{"formula": "hcp Ir", "sg": "P63/mmc", "case": "Ni substituting for Ir, 1 in 36", "xc": "PBEsol", "substitution energy [eV]": 0.0}